DFT results

At the HSE06+D3 level, C$_{8}$H$_{26}$Al$_{2}$N$_{4}$ in No. 2 (at 3 GPa) shows a largest H–ligand distance in the first coordination shell of 1.579 Å and a change in cell volume of -15.41 %.
According to HSE06+D3, C6H8N10O10 in P-1 (+0.5% biaxial strain in the (001) plane) has a largest H–ligand distance in the first coordination shell of 1.028 Å and a strain perpendicular to the (001) plane of -0.896 %.